Simulation summary

[r²SCAN] vanadium nitride (VN) (space group P-6m2, No. 187), H_{i} diffusion, highest-lying saddle configuration for diffusion in 3D, hydrogen neighboured by 1 N, host nitrogen dislodged from lattice sites: shortest H-N distance = 1.03 Å, distance of H from the nearest ideal N site (a vacated one) = 0.82 Å, length of H's hop = 2.73 Å